Q: What does PBE0-D3(BJ)/SMD//B3LYP-D4 with no outer waters give for the aqueous conversion of [Ba(C5H7O2)(H2O)7]⁺ (distorted tricapped trigonal prismatic, singlet, ligand bound by 2 carbonyl O) to [Ba(C5H7O2)(H2O)6]⁺ (dodecahedral, singlet, ligand bound by 2 carbonyl O) (balanced by liquid water; ligand, in any protonation state: acetylacetonate) (remark: not checked against measurements)?
A: The ΔG⦵ at 25 °C is -2.1 kJ/mol.